Calculated properties

Calculations on CaW(PO4)2 in No. 12 with r²SCAN+U shifted to the HSE06 gap yield a RI (long-wavelength limit) of 1.81, a high-frequency dielectric constant of 3.28, an index of refraction at 589 nm of 1.85, a long-wavelength birefringence of 0.084, a 589 nm birefringence of 0.094 and an E_onset (direct absorption, α = 1/μm) of 3.52 eV.

With r²SCAN+rVV10 shifted to the HSE06 gap, we obtain for BaCaCdCl6 in No. 163 a RI (long-wavelength limit) of 1.69, a high-frequency dielectric constant of 2.87, an index of refraction at 589 nm of 1.72, a long-wavelength birefringence of 0.009, a 589 nm birefringence of 0.010 and a V-number of 42.

With r²SCAN+U shifted to the HSE06 gap, we obtain for ZnCoF5 in No. 2 a RI (long-wavelength limit) of 1.60, a high-frequency dielectric constant of 2.57, an index of refraction at 589 nm of 1.63, a long-wavelength birefringence of 0.179, a 589 nm birefringence of 0.209 and a V-number of 25.

With r²SCAN+U shifted to the HSE06 gap, we obtain for BiMn2O5 in No. 55 a RI (long-wavelength limit) of 2.53, a high-frequency dielectric constant of 6.39, an index of refraction at 589 nm of 2.73, a long-wavelength birefringence of 0.154, a 589 nm birefringence of 0.189 and an E_onset (direct absorption, α = 1/μm) of 2.73 eV.

Calculations on Rb3Sc2PuSe6 in No. 12 with r²SCAN+rVV10 shifted to the HSE06 gap yield a RI (long-wavelength limit) of 2.24, a high-frequency dielectric constant of 5.02, an index of refraction at 589 nm of 2.36, a long-wavelength birefringence of 0.166, a 589 nm birefringence of 0.227 and an E_onset (direct absorption, α = 1/μm) of 2.74 eV.

With r²SCAN shifted to the HSE06 gap, we obtain for LaZrF7 in No. 4 a RI (long-wavelength limit) of 1.47, a high-frequency dielectric constant of 2.16, an index of refraction at 589 nm of 1.48, a long-wavelength birefringence of 0.012, a 589 nm birefringence of 0.013 and a V-number of 78.

With r²SCAN+rVV10 shifted to the HSE06 gap, we obtain for AuSn2SeS3 in No. 166 a RI (long-wavelength limit) of 3.03, a high-frequency dielectric constant of 9.17, an index of refraction at 589 nm of 3.64, a long-wavelength birefringence of 0.330, a 589 nm birefringence of 0.832 and an E_onset (direct absorption, α = 1/μm) of 1.32 eV.

With r²SCAN shifted to the HSE06 gap, we obtain for Cs3GdF6 in I4/m a RI (long-wavelength limit) of 1.47, a high-frequency dielectric constant of 2.17, an index of refraction at 589 nm of 1.48, a long-wavelength birefringence of 0.004, a 589 nm birefringence of 0.004 and a V-number of 87.

Calculations on LaCuO3 in Ama2 with r²SCAN shifted to the HSE06 gap yield a RI (long-wavelength limit) of 2.33, a high-frequency dielectric constant of 5.41, an index of refraction at 589 nm of 2.56, a long-wavelength birefringence of 0.426, a 589 nm birefringence of 0.617 and an E_onset (direct absorption, α = 1/μm) of 2.67 eV.

Calculations on Tl2Ni3Se4 in No. 69 with r²SCAN shifted to the HSE06 gap yield a RI (long-wavelength limit) of 3.38, a high-frequency dielectric constant of 11.4, an index of refraction at 589 nm of 4.29, a long-wavelength birefringence of 0.066, a 589 nm birefringence of 0.367 and an E_onset (direct absorption, α = 1/μm) of 1.53 eV.

Calculations on Ba3Bi2 in No. 164 with r²SCAN+rVV10 shifted to the HSE06 gap yield a RI (long-wavelength limit) of 3.22, a high-frequency dielectric constant of 10.3, an index of refraction at 589 nm of 3.58, a long-wavelength birefringence of 0.070, a 589 nm birefringence of 0.470 and an E_onset (direct absorption, α = 1/μm) of 0.89 eV.

Calculations on Li4PdSbO6 in No. 5 with r²SCAN shifted to the HSE06 gap yield a RI (long-wavelength limit) of 2.08, a high-frequency dielectric constant of 4.32, an index of refraction at 589 nm of 2.25, a long-wavelength birefringence of 0.162, a 589 nm birefringence of 0.245 and an E_onset (direct absorption, α = 1/μm) of 2.16 eV.

With r²SCAN+rVV10 shifted to the HSE06 gap, we obtain for C39H31NO4S in No. 1 a RI (long-wavelength limit) of 1.82, a high-frequency dielectric constant of 3.30, an index of refraction at 589 nm of 1.90, a long-wavelength birefringence of 0.258, a 589 nm birefringence of 0.332 and a V-number of 11.

Calculations on C13H13NO2 in P21 with r²SCAN+rVV10 shifted to the HSE06 gap yield a RI (long-wavelength limit) of 1.77, a high-frequency dielectric constant of 3.13, an index of refraction at 589 nm of 1.82, a long-wavelength birefringence of 0.190, a 589 nm birefringence of 0.217 and a V-number of 20.

With r²SCAN+rVV10 shifted to the HSE06 gap, we obtain for PtI2Cl2 in No. 65 a RI (long-wavelength limit) of 2.86, a high-frequency dielectric constant of 8.19, an index of refraction at 589 nm of 3.80, a long-wavelength birefringence of 0.758, a 589 nm birefringence of 2.011 and an E_onset (direct absorption, α = 1/μm) of 1.55 eV.

Calculations on SrLa2Fe2O7 in I4/mmm with r²SCAN+U shifted to the HSE06 gap yield a RI (long-wavelength limit) of 2.15, a high-frequency dielectric constant of 4.61, an index of refraction at 589 nm of 2.22, a long-wavelength birefringence of 0.023, a 589 nm birefringence of 0.021 and a V-number of 22.

Calculations on C4H12CaO10 in No. 2 with r²SCAN+rVV10 shifted to the HSE06 gap yield a RI (long-wavelength limit) of 1.56, a high-frequency dielectric constant of 2.43, an index of refraction at 589 nm of 1.57, a long-wavelength birefringence of 0.112, a 589 nm birefringence of 0.117 and a V-number of 64.

With r²SCAN shifted to the HSE06 gap, we obtain for MgZn4Se5 in No. 156 a RI (long-wavelength limit) of 2.38, a high-frequency dielectric constant of 5.64, an index of refraction at 589 nm of 2.52, a long-wavelength birefringence of 0.006, a 589 nm birefringence of 0.001 and an E_onset (direct absorption, α = 1/μm) of 2.58 eV.

With r²SCAN shifted to the HSE06 gap, we obtain for RbLi2P in No. 59 a RI (long-wavelength limit) of 2.29, a high-frequency dielectric constant of 5.26, an index of refraction at 589 nm of 2.63, a long-wavelength birefringence of 0.109, a 589 nm birefringence of 0.285 and an E_onset (direct absorption, α = 1/μm) of 2.02 eV.

Calculations on barium hexafluoropalladate(IV) in No. 166 with r²SCAN shifted to the HSE06 gap yield a RI (long-wavelength limit) of 1.71, a high-frequency dielectric constant of 2.93, an index of refraction at 589 nm of 1.74, a long-wavelength birefringence of 0.057, a 589 nm birefringence of 0.061 and a V-number of 33.

With r²SCAN shifted to the HSE06 gap, we obtain for CaAgAs in No. 186 a RI (long-wavelength limit) of 3.60, a high-frequency dielectric constant of 12.9, an index of refraction at 589 nm of 4.15, a long-wavelength birefringence of 0.500, a 589 nm birefringence of 0.081 and an E_onset (direct absorption, α = 1/μm) of 0.56 eV.

Calculations on Sr5Br8Cl2 in No. 85 with r²SCAN+rVV10 shifted to the HSE06 gap yield a RI (long-wavelength limit) of 1.82, a high-frequency dielectric constant of 3.33, an index of refraction at 589 nm of 1.86, a long-wavelength birefringence of 0.015, a 589 nm birefringence of 0.016 and a V-number of 37.

With r²SCAN+rVV10 shifted to the HSE06 gap, we obtain for CsRbTlBr3 in No. 11 a RI (long-wavelength limit) of 1.78, a high-frequency dielectric constant of 3.17, an index of refraction at 589 nm of 1.83, a long-wavelength birefringence of 0.045, a 589 nm birefringence of 0.051 and a V-number of 23.

Calculations on tin(II) sulfate in No. 62 with r²SCAN+rVV10 shifted to the HSE06 gap yield a RI (long-wavelength limit) of 1.86, a high-frequency dielectric constant of 3.46, an index of refraction at 589 nm of 1.89, a long-wavelength birefringence of 0.033, a 589 nm birefringence of 0.038 and a V-number of 35.